First-principles data

Compound; System; Functional; Rh-Cl distance in the transition state (breaking bond) [Å]; Magnitude of the transition state's imaginary frequency (rigid slab) [cm-1]; Net Bader charge on the adsorbate in the transition state [e]; Zero-point correction to the forward barrier [eV]
loss of one Cl atom from adsorbed RhCl(CO)2 to the Rh(211) surface, leaving Rh(CO)2* and Cl*, at a CO precoverage of 7.5 per nm²; lateral cell area: 1.07 nm²; rev-vdW-DF2; 3.11; 36; -0.37; -0.02